Simulation summary

compound, symmetry, theory, result
A15 Nb3Pb, Pm-3n, r2SCAN, imaginary part of the interband dielectric function at 0.5 eV 78; imaginary part of the interband dielectric function at 0.75 eV 53; imaginary part of the interband dielectric function at 1 eV 28; imaginary part of the interband dielectric function at 1.25 eV 34; imaginary part of the interband dielectric function at 1.5 eV 34; imaginary part of the interband dielectric function at 2 eV 26
cubic intermetallic Sr7La, Fm-3m, r2SCAN, imaginary part of the interband dielectric function at 0.5 eV 42; imaginary part of the interband dielectric function at 0.75 eV 30; imaginary part of the interband dielectric function at 1 eV 24; imaginary part of the interband dielectric function at 1.25 eV 19; imaginary part of the interband dielectric function at 1.5 eV 13; imaginary part of the interband dielectric function at 2 eV 9.4
tetragonal HfRu2IrB (hafnium ruthenium iridium boride), P4/mmm, r2SCAN, imaginary part of the interband dielectric function at 3 eV 29; imaginary part of the interband dielectric function at 5 eV 13
orthorhombic intermetallic BaLaPt10, Pmmm, r2SCAN, imaginary part of the interband dielectric function at 3 eV 13; imaginary part of the interband dielectric function at 5 eV 6.9